Simulation summary

| Formula | Space group | System | Method | Remark | Result |
|---|---|---|---|---|---|
| monoclinic Pb$_2$ZnO$_2$BrCl | Cm | - | rVV10 | - | bulk modulus B 43 GPa |
| triclinic ordered PtI$_{0.5}$Br$_{1.5}$ | P1 | -1% equibiaxial strain in (001) | DFT-PBEsol | doubtful | static ε$_r$ 9.7 |
| tetragonal FrCs$_4$HBr$_4$ | I4/m | - | hybrid DFT (HSE06) | - | V/N 47.5 Å³/atom |
| trigonal AlSiO$_3$ | P$\bar{3}$1m | - | MS-B86bl | - | ΔE$_f$ -2.63 eV/atom |
| Ag4Cd | Immm | - | DFT (LDA) | doubtful: it includes the strain energy of another functional's geometry | ΔE$_f$ -0.01 eV/atom |
| In2Ga2P3Sb | Cmm2 | - | DFT (r2SCAN) | - | hole effective mass (harmonic mean over directions) 0.120 m_e; modulus of rigidity (Hill average) 38.12 GPa; aggregate Young's modulus Y (VRH) 96.22 GPa; Poisson's ratio (Hill) 0.262; Vickers hardness H$_V$ from an empirical formula 5.756 GPa |
| AlB2N2P | I-4m2 | +3% uniaxial strain along [110] | DFT-PBEsol | doubtful | c-axis lattice thermal conductivity at 300 K 28.06 W/m-K |
| Ta3Nb2CN4 | P3m1 | - | SCAN | doubtful: it includes the strain energy of another functional's geometry | ΔE$_f$ -1.12 eV/atom |
| tetragonal Ba$_2$EuCaMg$_2$ | I4/mmm | - | DFT (r2SCAN) | not the ground state | lowest zone-centre optic mode frequency (negative when imaginary) 38.95 cm-1 |
| orthorhombic ordered Ba$_{0.5}$Ca$_{0.5}$BiO$_2$I | Amm2 | - | DFT (LDA) | doubtful: it includes the strain energy of another functional's geometry | mixing energy relative to CaBiO$_2$I and BaBiO$_2$I in the Cmcm structure 12.16 meV atom⁻¹ |
| trigonal InGa$_2$Al$_3$Sb$_6$ | P3m1 | under biaxial strain of +2% in the (11$\bar{2}$0) plane, other dimensions fixed | DFT (r2SCAN) | - | lowest zone-centre optic mode frequency (negative when imaginary) 29.43 cm-1 |
| hexagonal KNaS | P6$_3$/mmc | - | MACE-MPA-0 (machine-learned potential) | - | C$_{44}$ 16.97 GPa; Poisson's ratio (Hill) 0.227; speed of sound (longitudinal, polycrystalline) 4.717 km s⁻¹; polycrystalline transverse sound velocity 2.803 km s⁻¹; θ$_D$ from the mean sound velocity 310.5 K |
| Nb2AsP | Imm2 | - | HISS | - | N(E) within ~0.2 eV of E$_F$ 0.104 states/eV per atom |
| rhombohedral ordered Zn$_{0.5}$Cd$_{0.5}$SnO$_3$ | R3 | - | r²SCAN+D3(BJ) | - | ΔE$_f$ -1.71 eV/atom |
| Tl3InP2As2 | C2 | - | PET-OMAD-S (machine-learned potential) | - | V/N 28.2 Å³/atom |
| hexagonal KCuSe | P6$_3$/mmc | - | DFT-PBEsol | - | ΔE$_f$ -0.67 eV/atom |